| formula | system | method | remark | electron-impact TICS at 8 eV [Å²] | electron-impact TICS at 10 eV [Å²] | electron-impact TICS at 12 eV [Å²] | electron-impact TICS at 15 eV [Å²] | electron-impact TICS at 20 eV [Å²] | electron-impact TICS at 30 eV [Å²] |
|---|---|---|---|---|---|---|---|---|---|
| gaseous Mo(CO)5(PH3) | name: pentacarbonyl(phosphine)molybdenum | binary-encounter-Bethe (BEB) theory on Hartree-Fock orbitals with an ωB97M-V threshold | not checked against measurements; Hartree-Fock's electronic state may differ from DFT's | 0.0785 | 1.26 | 2.36 | 3.92 | 7.48 | 14.4 |
| gaseous W(OH) | name: hydroxotungsten | binary-encounter-Bethe (BEB) theory on Hartree-Fock orbitals with an ωB97M-V threshold | not checked against measurements; Hartree-Fock's electronic state may differ from DFT's; a ground state's spin is unsure | 0.104 | 0.668 | 1.48 | 2.59 | 4.17 | 6.05 |
| gaseous Mo(CO)5(PMe3) | name: pentacarbonyl(trimethylphosphine)molybdenum | binary-encounter-Bethe (BEB) theory on Hartree-Fock orbitals with an ωB97M-V threshold | not checked against measurements; Hartree-Fock's electronic state may differ from DFT's | 0.208 | 1.36 | 2.58 | 4.47 | 9.40 | 18.7 |
| gaseous Ru(Me-amd)(CO)2 | name: dicarbonyl(N,N'-dimethylacetamidinato)ruthenium | binary-encounter-Bethe (BEB) theory on Hartree-Fock orbitals with an ωB97M-V threshold | not checked against measurements; Hartree-Fock's electronic state may differ from DFT's | 0.143 | 0.580 | 1.44 | 3.29 | 7.68 | 15.2 |
| gaseous TiCpMe | name: (cyclopentadienyl)(methyl)titanium | binary-encounter-Bethe (BEB) theory on Hartree-Fock orbitals with an ωB97M-V threshold | not checked against measurements; Hartree-Fock's electronic state may differ from DFT's | 0.258 | 0.834 | 2.01 | 3.87 | 7.64 | 12.9 |
| gaseous Co(CO)2(NO)(PH3) | name: dicarbonyl(nitrosyl)(phosphine)cobalt | binary-encounter-Bethe (BEB) theory on Hartree-Fock orbitals with an ωB97M-V threshold | not checked against measurements; its ionization threshold is unsure; Hartree-Fock's electronic state may differ from DFT's; spin-contaminated | 0.00289 | 0.191 | 0.523 | 1.21 | 3.18 | 7.43 |
| gaseous Rh(MeCp)(CO)2 | name: dicarbonyl(methylcyclopentadienyl)rhodium | binary-encounter-Bethe (BEB) theory on Hartree-Fock orbitals with an ωB97M-V threshold | not checked against measurements; Hartree-Fock's electronic state may differ from DFT's | 0.112 | 0.633 | 1.50 | 3.26 | 7.32 | 14.4 |
| gaseous SiHMe(OEt) | name: ethoxohydrido(methyl)silicon | binary-encounter-Bethe (BEB) theory on Hartree-Fock orbitals with an ωB97M-V threshold | not checked against measurements | 0.110 | 0.464 | 0.769 | 1.75 | 4.56 | 8.85 |
| gaseous Mo(PhEt)(CO)2 | name: dicarbonyl(ethylbenzene)molybdenum | binary-encounter-Bethe (BEB) theory on Hartree-Fock orbitals with an ωB97M-V threshold | not checked against measurements; Hartree-Fock's electronic state may differ from DFT's | 0.473 | 1.85 | 3.26 | 5.65 | 11.0 | 19.5 |
| gaseous Ti(NMe2)3 | name: tris(dimethylamido)titanium | binary-encounter-Bethe (BEB) theory on Hartree-Fock orbitals with an ωB97M-V threshold | not checked against measurements; Hartree-Fock's electronic state may differ from DFT's | 0.390 | 1.03 | 2.10 | 4.34 | 9.87 | 18.3 |
| gaseous P(OH)2 | name: dihydroxophosphorus | binary-encounter-Bethe (BEB) theory on Hartree-Fock orbitals with an ωB97M-V threshold | not checked against measurements | 0.0711 | 0.354 | 0.620 | 1.14 | 2.33 | 4.35 |
| gaseous MnMe(CO)2 | name: dicarbonyl(methyl)manganese | binary-encounter-Bethe (BEB) theory on Hartree-Fock orbitals with an ωB97M-V threshold | not checked against measurements; Hartree-Fock's electronic state may differ from DFT's | 0.140 | 0.465 | 0.965 | 1.80 | 3.69 | 7.13 |
| gaseous Ge(dmamp)2 | name: bis(1-dimethylamino-2-methyl-2-propoxo)germanium | binary-encounter-Bethe (BEB) theory on Hartree-Fock orbitals with an ωB97M-V threshold | not checked against measurements | 0.236 | 0.827 | 1.83 | 4.81 | 13.3 | 26.8 |
| gaseous Hf(OiPr)3 | name: triisopropoxohafnium | binary-encounter-Bethe (BEB) theory on Hartree-Fock orbitals with an ωB97M-V threshold | not checked against measurements; Hartree-Fock's electronic state may differ from DFT's | 0.565 | 1.05 | 1.60 | 3.90 | 10.5 | 20.7 |
| gaseous HfCl(OEt) | name: chloro(ethoxo)hafnium | binary-encounter-Bethe (BEB) theory on Hartree-Fock orbitals with an ωB97M-V threshold | not checked against measurements; Hartree-Fock's electronic state may differ from DFT's; the spin-orbit correction may lower a closed shell slightly too much | 0.230 | 1.02 | 1.69 | 3.31 | 6.46 | 10.7 |
| gaseous ZrCl2(OMe) | name: dichloro(methoxo)zirconium | binary-encounter-Bethe (BEB) theory on Hartree-Fock orbitals with an ωB97M-V threshold | not checked against measurements; Hartree-Fock's electronic state may differ from DFT's | 0.0856 | 0.370 | 0.616 | 2.19 | 5.49 | 9.96 |
| gaseous RhMe(CO) | name: carbonyl(methyl)rhodium | binary-encounter-Bethe (BEB) theory on Hartree-Fock orbitals with an ωB97M-V threshold | not checked against measurements; Hartree-Fock's electronic state may differ from DFT's | 0.0284 | 0.352 | 1.03 | 2.30 | 4.67 | 8.16 |
| gaseous MoCpH(CO) | name: carbonyl(cyclopentadienyl)hydridomolybdenum | binary-encounter-Bethe (BEB) theory on Hartree-Fock orbitals with an ωB97M-V threshold | not checked against measurements; Hartree-Fock's electronic state may differ from DFT's | 0.282 | 1.06 | 2.47 | 4.54 | 8.45 | 14.2 |
| gaseous Zr(NMe2) | name: (dimethylamido)zirconium | binary-encounter-Bethe (BEB) theory on Hartree-Fock orbitals with an ωB97M-V threshold | not checked against measurements; Hartree-Fock's electronic state may differ from DFT's; a ground state's spin is unsure | 1.43 | 2.82 | 4.14 | 5.78 | 8.36 | 11.6 |
| gaseous InMe(NiPr2) | name: (diisopropylamido)(methyl)indium | binary-encounter-Bethe (BEB) theory on Hartree-Fock orbitals with an ωB97M-V threshold | not checked against measurements | 0.245 | 0.836 | 1.65 | 3.68 | 9.12 | 17.0 |
| gaseous HfEt(NMe2)2 | name: bis(dimethylamido)(ethyl)hafnium | binary-encounter-Bethe (BEB) theory on Hartree-Fock orbitals with an ωB97M-V threshold | not checked against measurements; Hartree-Fock's electronic state may differ from DFT's | 0.709 | 1.46 | 2.72 | 5.11 | 10.6 | 18.5 |
| gaseous VMe2 | name: dimethylvanadium | binary-encounter-Bethe (BEB) theory on Hartree-Fock orbitals with an ωB97M-V threshold | not checked against measurements; Hartree-Fock's electronic state may differ from DFT's | 0.0604 | 0.389 | 0.995 | 2.28 | 4.75 | 7.87 |
| gaseous ReO(NMe2) | name: (dimethylamido)oxorhenium | binary-encounter-Bethe (BEB) theory on Hartree-Fock orbitals with an ωB97M-V threshold | not checked against measurements; Hartree-Fock's electronic state may differ from DFT's | 0.0502 | 0.408 | 1.05 | 2.25 | 4.99 | 9.18 |
| gaseous Ir(hfac)(C2H4) | name: (ethylene)(hexafluoroacetylacetonato)iridium | binary-encounter-Bethe (BEB) theory on Hartree-Fock orbitals with an ωB97M-V threshold | not checked against measurements; Hartree-Fock's electronic state may differ from DFT's | 0.0360 | 0.405 | 1.30 | 3.10 | 6.68 | 14.2 |